DFT results

- a-MoO₃ (4.1 OH/nm², model of Mo native oxide) vs. a-HfO₂ (6.7 OH/nm²), initial uptake of MoO2Cl2 after the inhibitor butylphosphonic acid (100 Pa; a layer with a one-molecule gap in each cell wherever it stays), precursor at 10 Pa: transition-state theory on rev-vdW-DF2//r2SCAN+rVV10 (no better than guessing on published processes) (remark: this method missed its lab check on sticking probabilities; first steps on ideal surfaces, not a film's selectivity; one patch of a glass that a learned potential made; the limits are for a further step that takes 1 s or no time; this approach missed its lab check on selectivity; uptake on HfO2 is rough; uptake on oxidised Mo is rough) lower-bound log₁₀ uptake-rate ratio, oxidised Mo/HfO₂, at 250 °C -5.0, lower-bound log₁₀ uptake-rate ratio, oxidised Mo/HfO₂, at 400 °C -3.9, lower-bound log₁₀ uptake-rate ratio, oxidised Mo/HfO₂, at 550 °C -3.2, upper bound on log10(r_ox-Mo/r_HfO₂) at 250 °C -1.1, upper bound on log10(r_ox-Mo/r_HfO₂) at 400 °C -0.9, upper bound on log10(r_ox-Mo/r_HfO₂) at 550 °C -0.7